Calculated properties

crystal  space group  method  energy difference ΔE (non-polar reference minus polar structure) [meV per atom]
21R-carborundum  -  DFT-r2SCAN  697
wurtz-stannite AgCd2GaSe4  Pmn21  r2SCAN+rVV10  143